{"compound": "monoclinic HfO2", "space_group": "P21/c", "system": "F on O's site next to interstitial H, on the O site with 3 Hf neighbours at a mean 2.08 Å, net spin 1 μB at charge -1 and 0 μB at charge -2, in a metastable form at charge -2", "method": "hybrid DFT (HSE06)", "remark": "one charge is never the lowest (negative U); one charge would lose its carrier to a band; the host also self-traps holes; such values missed their lab check", "emission linewidth at 0 K for hole capture by the -2 charge state [eV]": 0.49}
{"compound": "normal-density amorphous SiO2 generated by bond switching", "system": "one H2O molecule, at one cell's bottleneck, centred 2.47 Å from the nearest atom of the undisturbed glass, closest contact H to O 1.75 Å, at the transition state", "method": "r2SCAN+rVV10", "remark": "the glass is a bond-switching model; a lower path may be missing", "atoms-in-molecules (AIM) net molecular charge [e]": -0.03, "maximum intramolecular bond length d_max [Å]": 0.967, "maximum displacement d_max of any glass atom [Å]": 0.19, "strain energy E_strain of the host glass [eV]": 0.13}
{"compound": "Al-doped polar orthorhombic ZrO2 (Pca2₁) with Al on 6.25% of cation sites and charge-compensating vacancies on 1.56% of O sites", "system": "(001) film at -1% biaxial strain, one quasi-random Zr30Al2O63 cell, single domain, axis 1 the long one and 3 along the polarization as counted from fluorite", "method": "DFT (r2SCAN)", "remark": "not checked against measurements", "piezoelectric coefficient e33 [C m⁻²]": -0.93, "piezoelectric coefficient e31 [C m⁻²]": -1.12, "piezoelectric coefficient e32 [C m⁻²]": -2.13, "piezoelectric coefficient e15 [C m⁻²]": -0.15, "piezoelectric coefficient e24 [C m⁻²]": 1.13}
{"compound": "gas-phase dissociative electron attachment e⁻ + Hf(iPr)Cl3 → HfCl3⁻ + iPr", "method": "ωB97M-V//ωB97X-D3(BJ)", "remark": "not checked against measurements", "thermochemical reaction threshold ΔE(0 K) [eV]": 1.70}
{"compound": "gaseous GeH2(NH2)2", "system": "name: diaminogermane", "method": "ωB97M-V//ωB97X-D3(BJ)", "energy change on structural relaxation of the cation after vertical ionization [eV]": -0.97}
{"compound": "bare monoclinic WO3(001)", "system": "ordered monolayer of the carboxylic acid C3H6O2 (R-COOH → RCOO* + H*, R = ethyl, H* on a surface anion)", "method": "BEEF-vdW on rev-vdW-DF2 geometries", "remark": "not checked against measurements; a small difference, which magnifies errors; at one density or more, protons moved, so the layer isn't quite the equation's product", "reaction energy per additional molecule as coverage goes from 1.84 to 3.69 nm⁻² (negative if favourable) [eV]": -0.9}
{"compound": "gas-phase reaction CF2 → CF + F", "method": "PBE0-D3(BJ)", "length of the C-F bond to the dissociating ligand before dissociation [Å]": 1.296, "Σ(Wiberg-Mayer bond orders) to the leaving ligand": 1.15, "k_rel (relaxed force constant) of the bond undergoing dissociation [N/m]": 601, "Bader fragment charge of the leaving ligand before dissociation [e]": -0.68, "electronic dissociation energy to frozen fragments [kJ/mol]": 518}
{"compound": "O vacancy near the interface of monoclinic HfO2(001) on amorphous SiO2", "system": "0.6 Å into the amorphous SiO2 from interface 1, at a site bonded to 1 Hf + 1 Si", "method": "HISS", "remark": "one site in one model; shallow levels aren't counted", "stable charge state (E_F at VBM of monoclinic HfO2) [e]": 2, "q_stable (E_F at CBM of m-HfO2) [e]": -1}
{"compound": "cubic gallium monoarsenide", "space_group": "F-43m, #216", "system": "Be on Ga's site at the Ga core of the 30° Shockley partial, Burgers vector 1/6⟨112⟩, line along ⟨110⟩, glide plane (111), core structure: glide set, with its core atoms paired along the line, one defect per 16.0 Å of line", "method": "dielectric-dependent r2SCAN hybrid on r2SCAN geometries", "remark": "the same calculation in r2SCAN missed its lab check in Si; includes the potential of a charged line, which depends on the cell", "binding energy to the dislocation (positive = attractive) for a mid-gap Fermi level, charge state +1 at the core and -1 in the bulk [eV]": 0.18}
{"compound": "amorphous In-Ga-Zn oxide (In:Ga:Zn = 1:3:2)", "system": "Ga atom (bonded to 4 O; 3.56 Å from the defect) at an O vacancy holding one H (charge +1; as H on metal; the missing O was bonded to 1 In, 1 Ga and 1 Zn; nearest metals Zn at 1.8 Å, In at 2.2 Å, Ga at 2.7 Å, Zn at 3.3 Å and Zn at 3.7 Å)", "method": "LAK on r2SCAN geometries", "remark": "such values missed their lab check; a learned potential made the glass", "gallium-71 quadrupolar coupling C_Q [MHz]": 24.7}
{"compound": "wurtzite-type AlN with antimony substituted on 25% of the cation sites", "system": "stress-free, one quasi-random Al36Sb12N48 cell, single domain", "method": "DFT-PBEsol", "remark": "not checked against measurements", "elastic modulus C11 [GPa]": 240, "elastic modulus C12 [GPa]": 108, "elastic modulus C13 [GPa]": 102, "elastic modulus C33 [GPa]": 279, "elastic modulus C44 [GPa]": 78}
{"compound": "a-InGaZnO (In:Ga:Zn = 3:1:1)", "system": "O atom (bonded to 4 In; 2.79 Å from the defect) at an O vacancy (charge 0; the missing O was bonded to 3 In and 1 Ga; nearest metals In at 2.1 Å, In at 2.1 Å, Ga at 2.2 Å, In at 2.4 Å and In at 2.6 Å)", "method": "HSE06 on r2SCAN geometries", "remark": "such values missed their lab check; a learned potential made the glass; it may ionize in a larger cell", "¹⁷O QCC (C_Q) [MHz]": 2.49}
{"compound": "orthorhombic dinickel silicide", "space_group": "Pnma, #62", "system": "(011)-oriented surface, outer planes as cut: Ni2/Ni2/Ni2/Ni2 at depths of 0.0/0.9/1.2/2.0 Å, axes: 5.0 × 3.7 × 7.0 Å", "method": "RPBE//rev-vdW-DF2", "remark": "not checked against measurements", "surface energy per unit area (at mid-range chemical potentials) [J m⁻²]": 2.69}
{"compound": "CHOH adsorbed on Mo(110) already carrying 10.7 F adatoms per square nanometre", "system": "1.12 nm² cell", "method": "rev-vdW-DF2", "remark": "the layer rearranges into a higher form than its reference, and a lower one may exist; the layer has a lower arrangement that the search missed", "d(C_ads–Mo_surf), shortest [Å]": 2.13, "d(O_ads–Mo_surf), shortest [Å]": 2.22, "d(C–H) in the adsorbate [Å]": 1.10, "d(C–O) in the adsorbate [Å]": 1.56, "d(O–H) in the adsorbate [Å]": 0.98}
{"compound": "Ni(iPr-amd)2 adsorbed on Al/Ni-terminated NiAl(110) precovered with 7.3 CH3 per nm²", "system": "1.64 nm² cell, iPr-amd: N,N'-diisopropylacetamidinate", "method": "optB88-vdW//rev-vdW-DF2", "remark": "the same calculation in rev-vdW-DF2 missed its lab check on clean surfaces; it binds differently on the clean surface", "ΔΔE_ads vs. clean surface (positive = weaker binding) [eV]": 0.92}
{"compound": "uncovered Si0.75Ge0.25(001) growth surface with 2×1 surface symmetry", "system": "reaction AsH3(g) → AsH2* + H* (dissociative adsorption) at the two atoms of one dimer (bare Si and bare Si), 2.41 nm² cell", "method": "rev-vdW-DF2//r2SCAN+rVV10", "remark": "r2SCAN+rVV10 missed its lab check on barriers; one random arrangement of the alloy", "energy barrier measured from the adsorbed state [eV]": 0.59, "transition-state energy relative to the separated reactants [eV]": -0.24, "energy barrier of the reverse step [eV]": 1.98}
{"compound": "nitrided SiO2 on the 4H-SiC{0001} faces", "system": "Si atom (bonded to 4 C at 1.85 to 1.91 Å; 3.6 Å from the defect's centre; 5.7 Å into the 4H-SiC from the interface at the Si face (0001) of 4H-SiC) at interstitial H (charge -1; 7.1 Å into the 4H-SiC from the interface at the C face (000-1) of 4H-SiC) in a stack", "method": "PBEsol ΔSCF on HSE06 geometries", "remark": "atoms' shifts narrowly missed their lab check; one small model of the interface; the frozen core made Si's shifts 12% too large in test molecules", "Si 2p chemical shift relative to the same atom in the absence of the defect [eV]": -0.37, "Si 2p initial-state shift referenced to the same atom without the defect [eV]": -0.37, "contribution of final-state screening to the silicon 2p XPS shift compared with the same atom without the defect [eV]": 0.00}
{"compound": "clean (0001) facet of Ru", "system": "RuO4 adsorbed on a full inhibitor layer of 3-hexyne (bound by hexyne → C6H9* + ½ H2; 3.2 per nm²), less one molecule per cell,, 1.57 nm² cell", "method": "rev-vdW-DF2//r2SCAN+rVV10", "remark": "not checked against measurements", "non-dissociative adsorption energy (negative if bound) [eV]": -3.26}
{"compound": "N_O in a-InGaZnO4", "system": "at an O site originally bonded to In at 2.05 Å, In at 2.06 Å, In at 2.12 Å, Fermi level at the conduction band minimum, against ½N2 and ½O2", "method": "HISS", "remark": "a learned potential made the glass; not checked against measurements, and a related check on crystals missed; one site in one model", "defect formation energy E^f[X^q] for q = -1 [eV]": 3.91}
{"compound": "corundum (aluminum(III) oxide)", "system": "C(O)–V(O) complex, charge +1, spin 1/2, about C1 symmetry, nucleus: O with 4 Al at 1.86 to 1.99 Å, 2.67 Å from the atom with the most spin", "method": "PBEsol on HSE06 geometries", "isotropic part of the ¹⁷O hyperfine tensor [MHz]": -22.8, "anisotropic part b of the ¹⁷O hyperfine interaction (A∥ = a_iso + 2b) [MHz]": -5.91, "¹⁷O nuclear quadrupole coupling e²Qq/h [MHz]": 2.03, "N↑ − N↓ in the atom's Voronoi cell [electrons]": 0.039}
{"compound": "gaseous V(OtBu)4", "method": "PBE0-D3(BJ)", "dipole moment μ [D]": 0.00, "HOMO eigenvalue [eV]": -5.89, "calculated HOMO/LUMO gap, ΔE_H-L [eV]": 4.42, "zero-point vibrational energy [kJ/mol]": 1322.0, "standard molar entropy at 298 K [J/(mol K)]": 756, "harmonic frequency of the strongest IR band [cm-1]": 987}
{"compound": "formation of adsorbed Cp and SiI2 from adsorbed cyclo[CH(SiI2)CHCHCHCH] on silicon-terminated C49-TiSi2(021) (axis convention a < c < b)", "method": "harmonic transition-state theory on RPBE//rev-vdW-DF2", "log10(k_f/s⁻¹) at 200 °C": 8.3, "log10(k_f/s⁻¹) at 300 °C": 9.5, "log10(k_f/s⁻¹) at 400 °C": 10.4}
{"compound": "gas-phase oxidative addition of NH3 to RuCl4 to form RuH(NH2)Cl4", "method": "ωB97M-V on a saddle from the learned potential OrbMol-v2", "remark": "not checked against measurements; DFT didn't confirm this saddle; a ground state's spin is unsure", "transition-state electronic energy relative to the separated reactants (triplet path) [kJ/mol]": 226.5}
{"compound": "substitutional nitrogen impurity (N_O) in amorphous In-Ga-Zn-O of composition In:Ga:Zn = 4:1:1", "system": "at an O site originally bonded to In at 2.05 Å, In at 2.18 Å, In at 2.26 Å, In at 2.46 Å, Fermi level at the conduction band minimum, against ½N2 and ½O2", "method": "DFT (r2SCAN)", "remark": "a learned potential made the glass; not checked against measurements, and a related check on crystals missed; a single hole may be bound too weakly; one site in one model", "defect formation energy E^f[X^q] for q = 0 [eV]": 4.65}
{"compound": "wurtzite AlN co-doped with Mg (8.33% of cation sites) and Zr (8.33% of cation sites)", "system": "(0001) film at -1% biaxial strain, one quasi-random Al40Mg4Zr4N48 cell, single domain", "method": "r2SCAN+rVV10", "remark": "this method missed its lab check", "effective piezoelectric coefficient d33,f of a clamped film along the film normal [pm/V]": 5.11}
{"compound": "substitutional Ru at a top-layer Si site of the Si-terminated CoSi2(111) surface", "system": "Ru relaxes off the site", "method": "r2SCAN+rVV10 on rescaled rev-vdW-DF2 geometries", "remark": "the same calculation in rev-vdW-DF2 missed its lab check on pure metals; the thin clean slab is slightly more stable with its upper planes slid", "Ru_Si defect formation energy with chemical potentials from solid Ru and solid Si [eV]": 0.34, "segregation energy ΔE_seg referenced to a like site 6.1 Å beneath the surface (negative values favour this site) [eV]": -0.09}
{"compound": "zinc-blende Si0.5Ge0.5", "space_group": "F-43m, #216", "system": "C(i), an ordered alloy, charge 0, C2v symmetry, local vibrational mode: the highest of 3", "method": "DFT (r2SCAN)", "fractional contribution of the defect's carbon atom to the kinetic energy of the mode": 0.83, "kinetic energy fraction of the mode localized on the larger contributor of the 2 Si neighbors at 1.79 Å from the defect C": 0.09, "lower of the kinetic energy distribution (KED) fractions for the 2 silicon atoms 1.79 Å from the defect's carbon": 0.09, "angular deviation from ⟨110⟩ of the motion of the carbon atom in the defect [deg]": 0}
{"compound": "Cl-terminated Si(100)-(2×1) (one Cl per dimer atom)", "system": "one impact of a neutral 15 eV Ar atom, incident along the normal, aimed at a point 0.1 Å from the highest Si atom, on a line that passes 0.75 Å from Cl 1.9 Å above the top and 0.10 Å from Si at the top, slab at 0 K, depths below the host's highest atom, negative above it", "method": "r2SCAN molecular dynamics", "remark": "one trajectory, not a mean", "increase in potential energy at t = 477.9 fs [eV]": 7.22}
{"compound": "substitutional hydrogen on an oxygen site, H_O, in amorphous indium tin zinc oxide (In:Sn:Zn = 3:1:2)", "system": "mean over sites", "method": "DD-PBE0", "remark": "a learned potential made the glass; not checked against measurements; in r2SCAN it would probably ionise first at some sites", "E_a,min of the single hop from H on metal to hydroxyl, q = +1 [eV]": 1.16, "lowest saddle-point energy relative to the initial site for one H hop between metals, q = +1 [eV]": 1.48}
{"compound": "Cl on the Si site at the (111) twin boundary in MnP-type NiSi", "system": "0.88 solute atoms per nm²", "method": "RPBE", "remark": "not checked against measurements", "segregation energy relative to the equivalent site in bulk NiSi (negative if bound), most stable site [eV]": -0.60}
{"compound": "C", "space_group": "Fd-3m", "system": "in shear on (110) along [1-10], other stresses relaxed", "method": "DFT (r2SCAN)", "smallest carbon–carbon separation at maximum stress between atoms that were neighbours at zero strain [Å]": 1.52, "largest separation of initially neighboring carbon atoms at the highest stress reached [Å]": 1.68}
{"compound": "Ge", "space_group": "Fd-3m", "system": "ordered alloy with Si on 1 of 8 Ge sites, neutral Ge7Si cell of symmetry P-43m, in tension along [111], other stresses relaxed", "method": "DFT (r2SCAN)", "transverse strain perpendicular to the loading direction and to [1-10] at 15% tensile strain [%]": -1.2, "transverse strain perpendicular to the loading direction and to [1-10] at 17.5% tensile strain [%]": -1.3, "transverse strain perpendicular to the loading direction and to [1-10] at 20% tensile strain [%]": -1.5, "transverse strain perpendicular to the loading direction and to [1-10] at 22.5% tensile strain [%]": -1.4}